With r2SCAN+U, we obtain for NaCo₂F₅ in Cmcm a fractional change in magnetic moment per fractional change in volume of 0.05 and a bulk modulus B of 73.6 GPa.
Calculations on Sc₈CoAl₃ in P6₃mc with r2SCAN meta-GGA yield a fractional change in magnetic moment per fractional change in volume of 6.26 and a bulk modulus B of 71.1 GPa.
With r2SCAN meta-GGA, we obtain for La₆In₂Al in P6̄2m a fractional change in magnetic moment per fractional change in volume of 0.76 and a bulk modulus B of 39.6 GPa.
With r2SCAN meta-GGA, we obtain for Y2CoIrGa in Imm2 a fractional change in magnetic moment per fractional change in volume of 2.21 and a bulk modulus B of 110 GPa.
With r2SCAN+U, we obtain for CrPaGe2O8 in I-4m2 a fractional change in magnetic moment per fractional change in volume of 0.27 and a bulk modulus B of 185 GPa.
Calculations on FeCr₂Te₄ in C2/m with r2SCAN meta-GGA yield a fractional change in magnetic moment per fractional change in volume of 0.58 and a bulk modulus B of 44.0 GPa.
With r2SCAN meta-GGA, we obtain for TiV₂Al₃ in Cmmm a fractional change in magnetic moment per fractional change in volume of 2.12 and a bulk modulus B of 116 GPa.
Calculations on divanadium trisulfate in C2/c with r2SCAN+U yield a fractional change in magnetic moment per fractional change in volume of 0.21 and a bulk modulus B of 72.5 GPa.